Calculated properties

- ZrNbSn2S8 (space group Pm), point defect In_Sn (site 2 of 2), 1 out of 8: PET-OMAD-S (machine-learned potential) (remark: doubtful: it includes the strain energy of another functional's geometry) ΔE_sub 0.11 eV
- LaSc2Zn (space group P4/mmm), point defect Lu_Sc, 1 out of 16: PBEsol ΔE_sub 0.05 eV
- ordered Sc0.875Al0.125N (space group Pmmm), point defect O_N (site 1 of 4), 1 out of 16: r2SCAN+D3(BJ)-ATM ΔE_sub -2.95 eV
- potassium hexafluorotechnetate(IV) (space group P-3), point defect Ba_K, 1 out of 6: OFR2 (remark: doubtful: it includes the strain energy of another functional's geometry) ΔE_sub -2.83 eV
- Be2Zn3SSe4 (space group I-4m2), point defect P_S, 1 out of 5: PBEsol ΔE_sub 2.51 eV
- Ru5PdGa6 (space group C2/m), point defect Zn_Ga (next to 6 Ga, 1 Pd and 7 Ru), 1 out of 12: PBEsol ΔE_sub 0.77 eV
- wurtzite-stannite copper zinc germanium sulfide (space group Pmn2_1), point defect Ca_Cu, 1 out of 8: SevenNet-l3i5 (machine-learned potential) ΔE_sub -2.51 eV
- In7P4As2Sb (space group Imm2), Cd substituting for In (site 6 of 7), 1 in 14: PBEsol ΔE_sub 0.71 eV
- Ca2PtZn3Ga4 (space group P-4m2), point defect Na_Ca, 1 out of 8: r2SCAN (remark: doubtful) ΔE_sub 1.53 eV
- ordered In0.5Ga0.5P0.5Sb0.5 (space group P3m1), point defect S_P, 1 out of 9: PET-MAD-S 1.6+D3(BJ) (machine-learned potential) ΔE_sub -0.36 eV
- Ti2TaCo3 (space group P4/mmm), point defect Mg_Ti, 1 out of 8: HSE06 (remark: doubtful: it includes the strain energy of another functional's geometry) ΔE_sub -7.15 eV
- Hf2ZrSn2Se10 (space group P-1), Sb substituting for Se (next to 1 Hf and 2 Sn), 1 in 20: r2SCAN+D3(BJ) ΔE_sub 1.51 eV
- wurtzite GaP (space group P63mc), Ni substituting for Ga, 1 in 18: MACE-MPA-0 (machine-learned potential) ΔE_sub 0.73 eV
- Fr2NaAlCl6 (space group Fm-3m), point defect Ca_Na, 1 out of 4: r2SCAN ΔE_sub 0.73 eV
- Heusler VRu2Ga, point defect Mn_Ru, 1 out of 16: r2SCAN ΔE_sub 0.98 eV
- ScRh3B4 (space group P6_3/m), point defect Mg_Sc, 1 out of 4: r2SCAN+SOC (remark: doubtful: it includes the strain energy of another functional's geometry) ΔE_sub 2.04 eV
- Ca5PdGa2 (space group Fmmm), Cd substituting for Ga, 1 in 8: OFR2 (remark: doubtful: it includes the strain energy of another functional's geometry) ΔE_sub 0.55 eV
- lanthanum copper oxytelluride (space group P4/nmm), point defect As_Te, 1 out of 8: OFR2 (remark: doubtful: it includes the strain energy of another functional's geometry) ΔE_sub 0.42 eV
- Ta2NbMoSe8 (space group P-6m2), In substituting for Nb, 1 in 4: r2SCAN+D3(BJ) (remark: doubtful: the cells may differ in a second way, such as a distortion that only some of them made, so their differences needn't come from the stated change) ΔE_sub 3.25 eV
- KGeTaS5 (space group P-1), point defect Mo_Ta, 1 out of 6: r2SCAN+rVV10 (remark: doubtful: it includes the strain energy of another functional's geometry) ΔE_sub 2.30 eV
- CeRuSi3 (space group I4mm), point defect Pd_Ru, 1 out of 5: PET-OMat-S (machine-learned potential) ΔE_sub 0.04 eV
- TiPtGa (space group P6_3/mmc), point defect Ta_Ti, 1 out of 12: r2SCAN ΔE_sub 0.87 eV
- Rb2Cd5As4 (space group Cmcm), point defect In_Cd (site 3 of 3), 1 out of 20: HSE06 ΔE_sub 0.53 eV
- Nb3VGa2C2 (space group P3m1), point defect Al_Ga (next to 6 Ga, 3 Nb and 3 V), 1 out of 8: r2SCAN+SOC (remark: doubtful: it includes the strain energy of another functional's geometry) ΔE_sub 0.11 eV
- Sr2Pt4Al3Si (space group C222), point defect Pb_Al (4-fold site), 1 out of 9: r2SCAN-L (remark: doubtful: it includes the strain energy of another functional's geometry) ΔE_sub 1.62 eV
- chalcopyrite silver thiogallate, point defect Au_Ag, 1 out of 8: r2SCAN ΔE_sub 0.75 eV
- YSc7N8 (space group Pmmm), point defect Ti_Sc (site 3 of 4), 1 out of 14: r2SCAN ΔE_sub 0.59 eV
- Ag2Te2S (space group P-1), point defect Bi_Te (next to 3 Ag and 1 Te), 1 out of 12: r2SCAN+D3(BJ) ΔE_sub 0.34 eV
- Ti10Si7 (space group P-31m), point defect Al_Si (12-fold site), 1 out of 14: r2SCAN ΔE_sub 1.18 eV
- double perovskite strontium aluminum tantalate (space group Fm-3m), point defect Au_Ta, 1 out of 4: r2SCAN+rVV10 ΔE_sub 12.47 eV
- zinc peroxide (space group Pa-3), point defect Al_Zn, 1 out of 16: AM05 (remark: doubtful: it includes the strain energy of another functional's geometry) ΔE_sub -1.86 eV
- MgNi3 (space group C2/m), In substituting for Mg (20-fold site), 1 in 9: PBEsol ΔE_sub 0.36 eV